DFT results

Compound, Symmetry, Functional, ΔEf [eV per atom]
tetragonal La3Zn2N3P2, I4/mmm, HSE06, -0.9